Simulation summary

GGA-PBEsol gives hafnium niobium oxide (HfNb3O8) in Cm a formation energy per atom of -2.81 eV/atom. PET-MAD-S 1.6 (machine-learned potential) predicts that sodium lithium fluoride (Na5LiF6) in C2/m (uniaxial strain ∥ [100]: -1.5%) has a strain energy of 0.659 meV atom⁻¹ and a uniaxial stress (tension positive) of -1.217 GPa. r²SCAN gives CuAu-ordered Ga2AsSb in P-4m2 a formation energy per atom of -0.31 eV/atom. GGA-PBEsol gives layered LiTiO2 (keeping the LiCrO2 lattice) a nearest-neighbor distance averaged over all atoms of 2.047 angstrom and a mean bond length between the Ti site and its 6 nearest neighbours of 2.039 angstrom. GGA-PBEsol gives Co5Ni3SiGe3 in P3m1 (at p = 8 GPa) an a-axis lattice constant of 3.891 angstrom, a lattice constant c of 9.769 angstrom, a ρ_calc of 9.290 g/cm³, a nearest-neighbor distance averaged over all atoms of 2.304 angstrom, a distance from silicon to the closest atom in its first coordination shell of 2.251 angstrom and a first-shell Si bond distance (max.) of 2.571 angstrom. optB88-vdW predicts that CdZnSeTe in R3m (-3.6% biaxial strain in the (10-10) plane) has a volume per atom of 28.9 Å³ per atom. GGA-PBEsol gives HfSiO4 in F-43m a conduction-band effective mass of 0.65 m0. r²SCAN gives Ag5NBr2 in R-3m a DOS near EF (about ±0.2 eV) of 0.181 states/eV per atom.